Calculations on Zr3MoN4 (P-6m2) with PBEsol yield an electronic DOS in a window of about ±0.2 eV centered on the Fermi energy of 0.582 states/eV per atom.
Calculations on hcp aluminium with PBEsol yield an electronic DOS in a window of about ±0.2 eV centered on the Fermi energy of 0.408 states/eV per atom and an average Fermi velocity of 14.94 10⁵ m/s.
With TPSS, we obtain for PdNi2 (P-3m1) an electronic DOS in a window of about ±0.2 eV centered on the Fermi energy of 1.528 states/eV per atom, an average Fermi velocity of 2.679 10⁵ m/s, a spin polarisation near the Fermi level of -77.07 % and a maximum spin magnetic moment on a single atom of 0.769 Bohr magnetons.
Calculations on NbMoN2 (P3m1) (+1.5% shear strain between [1-100] and [0001]) with revTPSS yield an electronic DOS in a window of about ±0.2 eV centered on the Fermi energy of 0.322 states/eV per atom.